Simulation summary

1. a-In–Ga–Zn–O with cation ratio In:Ga:Zn = 4:1:1, O atom (neighbours Ga at 1.80 Å (which has 4 O), In at 2.13 Å (6 O), In at 2.14 Å (6 O)), sample 4, generated by quenching, no defect introduced, smeared by 1 eV, energy axis anchored to the peak position measured for ZnO: r²SCAN with half a core hole (remark: not checked against measurements; a learned potential made the glass) O K-edge absorption cross section at the 1st of 2 peaks 1.18 Mb, O K-edge XAS peak cross-section (peak 2 of 2) 1.13 Mb
2. rutile (TiO2), Al-on-Ti substitution neighboring an O-site vacancy, charge 0, spin 1/2, about C1 symmetry, nucleus: Al with 5 O at 1.76 to 1.95 Å, part of the defect, 2.87 Å from the atom with the most spin: PBEsol on HSE06 geometries aluminum-27 nuclear quadrupole coupling eQV_zz/h -8.99 MHz, net unpaired spin inside the atomic Voronoi polyhedron 0.002 electrons
3. surface reaction RhCl(CO)_ads → RhCl_ads + CO_ads over Rh(211): harmonic transition-state theory on r²SCAN+rVV10//rev-vdW-DF2 (remark: the same calculation in rev-vdW-DF2 missed its lab check on barriers; the slab's lower magnetic state isn't used) base-10 logarithm of the forward reaction rate constant in s⁻¹ at 200 °C 9.9, base-10 logarithm of the forward reaction rate constant in s⁻¹ at 300 °C 10.4, base-10 logarithm of the forward reaction rate constant in s⁻¹ at 400 °C 10.8, log10 of the reverse rate constant in s⁻¹ at 300 °C, per site at unit coverages 9.0
4. out-diffusion of fluorine at the (111) face of copper, F coverage 2.0 nm⁻², lowest-energy subsurface site (depth ≤ 2.15 Å) → lowest-energy adsorption site: r²SCAN+rVV10 on rescaled rev-vdW-DF2 geometries (remark: not checked against measurements) overall ΔE‡ (no ZPE correction) 0.01 eV
5. amorphous Ga-Zn oxide (Ga:Zn = 1:1), O atom (bonded to 1 Ga and 2 Zn at 1.78 to 1.91 Å), defect-free, quenched sample 1: r²SCAN with semicore states (remark: such values missed their lab check; a learned potential made the glass; the sign means little, as η is near 1) C_Q (e²qQ/h) of ¹⁷O -4.94 MHz
6. asymmetric 52.2° grain boundary (3 -4 0)/(2 -11 10) (Σ75) in fluorite CoSi2: LAK + Landauer transport (remark: the same calculation in r2SCAN missed its lab check on pure metals' clean boundaries; a form of nearly equal energy has another resistance; may not be converged) area-normalized resistance 2.44 fΩ m², average reflection probability R 66.1 %, area-normalised Landauer conductance, G/A 0.2706 ×10¹⁵ S/m²
7. GaN, Ti-on-Ga substitution, spin state with total moment 0 μB for defect charge +1 and 1 μB for defect charge 0: HSE configuration-coordinate difference ΔQ between the q = +1 and q = 0 equilibrium geometries 1.11 amu^½ Å, largest atomic displacement between the +1 and 0 charge states 0.10 Å
8. AlCl2/Ni(111) adsorption system: optB88-vdW//rev-vdW-DF2 (remark: the same calculation in rev-vdW-DF2 missed its lab check; some starts fell apart, so it may be short-lived) E_f [reference phases: Al(s), HCl(g), H2(g)] -3.92 eV
9. Al(CH2CHCH2)(N(CH3)2)2* on Al/Ir-terminated IrAl(110): detailed balance with unit sticking on r²SCAN+rVV10//rev-vdW-DF2 (remark: the same calculation in rev-vdW-DF2 missed its lab check on binding energies) log10(k_d/s⁻¹) for desorption at 200 °C -18.9, log10(k_d/s⁻¹) for desorption at 300 °C -11.8, log10(k_d/s⁻¹) for desorption at 400 °C -6.8
10. gas-phase reaction PCl2 → PCl + Cl: ωB97M(2)//PBE0-D3(BJ) BDE at 298 K 320.3 kJ/mol
11. interstitial O in amorphous In-Ga-Zn oxide (In:Ga:Zn = 2:1:3), at a site where it rests at charge 0 as a peroxide ion, with O bonded to In at 2.09 Å, In at 2.19 Å, and O bonded to In at 2.20 Å, Zn at 2.24 Å, Fermi level at the conduction band minimum, against ½O2: DD-PBE0 (remark: a learned potential made the glass; not checked against measurements, and a related check on crystals missed; a single hole may be bound too weakly; one site in one model) E_form, charge state -1 -0.16 eV
12. fifth transition state in the aqueous cleavage of the Si-N bond of Si(NHSiH3)(NH2)2-NHSiH3 (a cluster model of silicon nitride) by water (helped by H3PO4), 3 further explicit waters, etchant at 1 mol/L, associative path; at this point: H transfer: B3LYP-D4/C-PCM Si(central)–N(leaving) bond length 1.963 Å, unsigned wavenumber of the imaginary mode 960 cm^-1
13. non-crystalline In-Ga oxide of metal composition In:Ga = 2:1, O atom (bonded to 2 In and 1 Ga; 2.92 Å from the defect) at an O vacancy (charge 0; the missing O was bonded to 2 In and 1 Ga; nearest metals In at 1.7 Å, In at 1.7 Å, Ga at 2.6 Å, Ga at 3.1 Å and Ga at 3.3 Å): r²SCAN (remark: not checked against measurements; a learned potential made the glass; it may ionize in a larger cell; with the core hole its sign may differ) initial-state contribution to the O 1s binding energy shift from the average over O atoms in the defect-free film -0.39 eV, ΔE_B(O 1s, initial state) with respect to the same site in the defect-free cell -0.03 eV
14. EtCp overlayer on the (10-11) face of ruthenium, supercell area of 1.59 nm²: rev-vdW-DF2 surface work function at 2.5 adsorbates/nm² 3.65 eV, average Bader charge per adsorbate at a coverage of 2.5 nm⁻² -0.55 e, surface work function at 3.2 adsorbates/nm² 3.45 eV, average Bader charge per adsorbate at a coverage of 3.2 nm⁻² -0.62 e, surface work function at 3.8 adsorbates/nm² 3.42 eV, average Bader charge per adsorbate at a coverage of 3.8 nm⁻² -0.59 e
15. bare RuAl(110) surface, surface Al atom (bonded to 6 Ru and 4 Al, and to Ru of the adsorbate; 0.3 Å below the adsorbate-free surface's top heavy atom) beside intact adsorbed (benzene)(1,3-cyclohexadiene)ruthenium, adsorbate coverage of 1.00 per nm²: RPBE ΔSCF on r²SCAN+rVV10 geometries (remark: its lab check passed, but had no case like this; partly dissociated, with a bond stretched by over 18%; its calibration, in a metal, may not carry over; at best metastable, as a reacted form is lower) BE(Al 2p3/2) relative to the Fermi edge with single-line experimental calibration 71.57 eV
16. Si [#227], ordered Ti-for-Si substitution (1 per 16 Si sites), neutral Si15Ti supercell, space group F-43m, uniaxial tension along [111], all other stress components relaxed: HSE06 on r²SCAN geometries (remark: on a coarse k-mesh that may miss the band edges) bandgap between the highest occupied and lowest unoccupied states at the maximum of the r2SCAN stress–strain curve (zero if the guest species contributes free carriers) 0.00 eV
17. Al3Ni2 [#164], Al-site vacancy, site symmetry 3m., multiplicity 2: PBEsol + dilute-defect thermodynamics (remark: the same calculation in r2SCAN missed its lab check on diffusion in compounds) effective formation energy at 300 °C in the stoichiometric crystal 2.98 eV, apparent activation energy of defect formation at 300 °C for a 0.2 at.% Al excess 3.20 eV, apparent activation energy of defect formation at 300 °C for a 0.2 at.% Ni excess 2.63 eV
18. the coincidence interface of tetragonal MoSi2(110) with Ti(0001), matched at 4:9 surface cells, rotated by 0.1°, Ti strained by 2.8% and 2.5%: r²SCAN+rVV10 (remark: the same calculation in r2SCAN missed its lab check; an idealized interface) interfacial adhesion energy 4.46 J m⁻²
19. ZnO:Ti (P63mc, [Ti] = 2.6×10²¹ cm⁻³, 6.25% of Zn sites), neutral dopants in a periodic supercell, undoped r2SCAN lattice parameters, without SOC: LAK on r²SCAN geometries (remark: the same calculation in HSE06 missed its lab check; dopant states pin the Fermi level, so the carrier count is an estimate) optical effective mass along the c axis (undoped host, rigid bands, same electron concentration) 0.546 m0, rigid-band optical mass m*_opt perpendicular to c of the undoped crystal at matched electron density 0.564 m0
20. gas-phase dissociative ionization e⁻ + SbEtCl2 → SbCl2 + C2H5⁺ + 2 e⁻: PBE0-D3(BJ)//ωB97X-D3(BJ) (remark: not checked against measurements) thermodynamic threshold energy at 0 K 10.50 eV
21. beta-Si3N4 [#176], Si interstitial, charge +1, S6 symmetry, atom: the defect's Si, with 6 N and 6 Si as neighbours: RPBE at r²SCAN's lattice Einstein frequency along the stiffest axis (all other atoms fixed) 220 cm^-1
22. Ne + Tl system (two neutral atoms in free space), Tl → Ne (at rest), vs. E_lab, classical scattering on the repulsive part of V(r), lowest state found: scalar-relativistic r²SCAN (remark: not checked against measurements) nuclear contribution to the stopping cross section at 1113 eV 685 eV Å², nuclear contribution to the stopping cross section at 3338 eV 1230 eV Å², nuclear contribution to the stopping cross section at 11128 eV 2090 eV Å², nuclear contribution to the stopping cross section at 33384 eV 3090 eV Å²
23. Hf/N-terminated HfN(100) with adsorbed N2: rev-vdW-DF2 (remark: this method missed its lab check on binding energies; the program warned about an electronic state) ΔG_ads (harmonic approximation, 200 °C, 10 Pa) 0.36 eV, ΔG_ads (harmonic approximation, 300 °C, 10 Pa) 0.57 eV, ΔG_ads (harmonic approximation, 400 °C, 10 Pa) 0.78 eV
24. a-In–Ga–Zn–O with cation ratio In:Ga:Zn = 4:2:3, O atom (bonded to 1 In, 1 Ga and 1 Zn; 1.86 Å from the defect) at interstitial H (charge -1; as a hydroxyl; nearest metals Ga at 2.3 Å, Zn at 2.5 Å, Zn at 2.5 Å, Zn at 2.5 Å and Ga at 2.6 Å): r²SCAN (remark: not checked against measurements; a learned potential made the glass; it may ionize in a larger cell; metals trap two of the electrons, and in HSE06 such forms are almost never as stable as charge +1; without the cell's charged background, about 0.2 eV higher per unit of positive charge; with the core hole its sign may differ) initial-state contribution to the O 1s binding energy shift from the average over O atoms in the defect-free film -0.02 eV, ΔE_B(O 1s, initial state) with respect to the same site in the defect-free cell -0.07 eV
25. dehydrated amorphous SiO2 surface exposing strained silicon atoms and bearing 1.4 free OH groups per square nanometer, C atom (bonded to H, N and C) of intact adsorbed pyrrole, adsorbate coverage of 0.69 per nm²: r²SCAN on r²SCAN+rVV10 geometries (remark: one small patch, and a learned potential made the glass; the surface is metastable, as it has a lower form) initial-state Bader charge of C (no core hole) 0.47 e
26. low-density a-InGaZnO4 model with ρ = 5.24 g·cm⁻³, O atom (bonded to 1 In, 1 Ga and 1 Zn; 3.08 Å from the defect) at an O vacancy holding one H (charge +1; as H on metal; the missing O was bonded to 2 Ga and 1 Zn; nearest metals Ga at 1.8 Å, Ga at 1.9 Å, Zn at 2.6 Å, Zn at 3.0 Å and Zn at 3.2 Å): LAK on r²SCAN geometries (remark: such values missed their lab check; a learned potential made the glass) C_Q (e²qQ/h) of ¹⁷O 4.84 MHz
27. a 6-atom Al cluster on a free monolayer of MoS2, with one top S in 16 missing, lowest form found, unreacted with the surface: HSE06+D3(BJ)//r²SCAN+rVV10 (remark: the same calculation in r2SCAN+rVV10 missed its lab check) average binding energy per atom of the supported cluster, free-atom reference (positive = bound) 3.00 eV
28. SiF4 + HCl → SiClF3 + HF protolysis transition state in the gas phase, on the singlet potential energy surface: ωB97X-D3(BJ) imag. freq. (abs. value) 745 cm^-1, net charge of the first reactant fragment from Hirshfeld population analysis -0.15 e
29. reaction MoCp2Cl2* + Al* → MoCp2Cl* + AlCl* on Mo(110): r²SCAN+rVV10//rev-vdW-DF2 (remark: the same calculation in rev-vdW-DF2 missed its lab check; further bonds break past the saddle) E_TS − E_IS, with the reactants adsorbed separately as the initial state 0.20 eV
30. w-AlN:Sc with Sc at 33.3% of cation sites, (0001) film, -2% epitaxial strain, one Al32Sc16N48 SQS supercell: r²SCAN+rVV10 mean basal-plane Born effective charge of Al (⊥ c) 2.62 e, Z*_33(Al), mean, with axis 3 along c 2.74 e, mean basal-plane Born effective charge of Sc (⊥ c) 3.03 e, Z*_33(Sc), mean, with axis 3 along c 3.17 e, mean basal-plane Born effective charge of N (⊥ c) -2.76 e, Z*_33(N), mean, with axis 3 along c -2.88 e
31. gaseous AsOI⁺, doublet, cation of: iodooxoarsenic: ωB97X-D3(BJ) d(As–O) 1.575 Å, d(As–I) 2.811 Å, bond angle ∠(I–As–O) 96 degrees
32. rock salt Al0.75Sc0.25N with compensating vacancies on 4.17% of the cation sites and compensating vacancies on 4.17% of the N sites, cell and ions relaxed to zero stress, single Al34Sc12N46 SQS cell: HSE06 on r²SCAN+rVV10 geometries (remark: not checked against measurements) valence band edge relative to the wurtzite VBM, with levels aligned at the anions 0.09 eV, CBM offset from the wurtzite phase with alignment at the anions 0.01 eV